Computed values

Q: What does transition-state theory on rev-vdW-DF2//r2SCAN+rVV10 (no better than guessing on published processes) give for the initial uptake of SnCl4 with no inhibitor on H-terminated Si(100)-(2×1) (one H per dimer atom) vs. a-SiO2 (4.1 OH/nm²) (partial pressure of the precursor: 10 Pa) (remark: this method missed its lab check on sticking probabilities; first steps on ideal surfaces, not a film's selectivity; one patch of a glass that a learned potential made; the limits are for a further step that takes 1 s or no time; the slab has a lower form; this approach missed its lab check on selectivity; uptake on H-terminated Si is rough; uptake on SiO2 may be too low)?
A: The lower limit of log10 of the uptake rate on H-terminated Si over that on SiO2 (250 °C) is -5.2.